Computed values

- amorphous Al2O3 bearing 7.2 OH groups per square nanometer, Cl atom (bonded to B; accepting an H bond from O; one of 3 alike) of intact adsorbed BCl3, coverage 0.90 per nm²: r2SCAN+rVV10 (remark: one small patch, and a learned potential made the glass; the surface is metastable, as it has a lower form; a bond of the surface opens) chlorine–boron bond length 1.85 Å, H···A hydrogen-bond length (accepted from O) 2.43 Å, vertical position with respect to the top non-H surface atom prior to adsorption 1.6 Å
- bare monoclinic HfO2(-111), Cl atom (bonded to B) of intact adsorbed BCl3, coverage 0.76 per nm²: r2SCAN+rVV10 chlorine–boron bond length 1.80 Å, vertical position with respect to the top non-H surface atom prior to adsorption 2.6 Å
- Si(100)-(2×1):H,OH with one of each on every dimer and all OH along the same edge of the row, Cl atom (bonded to B; one of 3 alike) of intact adsorbed BCl3, coverage 0.85 per nm²: r2SCAN+rVV10 (remark: at best metastable, as a reacted form is lower) chlorine–boron bond length 1.85 Å, vertical position with respect to the top non-H surface atom prior to adsorption 0.5 Å
- amorphous InGaZnO4 bearing 6.9 OH groups per square nanometer, Cl atom (bonded to B; accepting 2 H bonds from O) of intact adsorbed BCl3, coverage 0.86 per nm²: r2SCAN+rVV10 (remark: one small patch, and a learned potential made the glass; the surface is metastable, as it has a lower form; a bond of the surface opens) chlorine–boron bond length 1.93 Å, shortest H-bond length H···A (accepted from O) 2.30 Å, vertical position with respect to the top non-H surface atom prior to adsorption -0.4 Å